Simulation summary

| Crystal | Symmetry | Method | Result |
|---|---|---|---|
| CaY2Zn2 | Cmcm | r2SCAN | number of 4d electrons per yttrium atom in filled states 2.5; band center ε_4d − EF of occupied Y states -1.25 eV; number of 3d electrons per zinc atom in filled states 10; band center ε_3d − EF of occupied Zn states -7.15 eV |
| Sr2BN2Cl | Pnma | r2SCAN | elastic tensor component C11 81.2 GPa; elastic tensor component C12 37.7 GPa; elastic tensor component C13 54.1 GPa; elastic tensor component C22 84.7 GPa; elastic tensor component C23 39.4 GPa; elastic tensor component C33 86.9 GPa |
| Ba4Nb3O10 | I4/mmm | r2SCAN | average Bader volume per Ba atom 22.4 Å³; average Bader volume per Nb atom 10.0 Å³; average Bader volume per O atom 13.1 Å³ |
| CaMgAl | Imma | r2SCAN | optical absorption per unit volume of a small spherical particle in water between 400 and 700 nm 23 μm²/μm³; optical absorption per unit volume of a small spherical particle in water between 700 and 1350 nm 4.5 μm²/μm³ |
| Ag2GeTeO6 | P-31c | r2SCAN | convex hull distance ΔE_hull 0.0 meV per atom; crystal binding energy relative to isolated atoms 3.93 eV/atom; mass density 6.63 g/cm³; spin-orbit-corrected formation energy per atom -1.023 eV/atom |
| ZrGeSe3S | Cmc21 | r2SCAN+rVV10 | bandgap pressure coefficient αP -65.5 meV/GPa; calculated slope of Eg versus the natural logarithm of volume 1.80 eV; calculated derivative of the smallest direct gap with respect to ln V 2.42 eV; B 27.4 GPa |
| C30H38O6 | P-1 | r2SCAN+rVV10 | effective mass of electrons 2.00 m_0 |
| Ba2SrAg3Bi4 | P-4m2 | r2SCAN+rVV10 | shear modulus G 17.3 GPa; Young's modulus E 45.9 GPa; Poisson's ratio 0.33; mass density 7.98 g/cm³; B 44.3 GPa; universal anisotropy index (5G_V/GR + KV/KR − 6) 0.04 |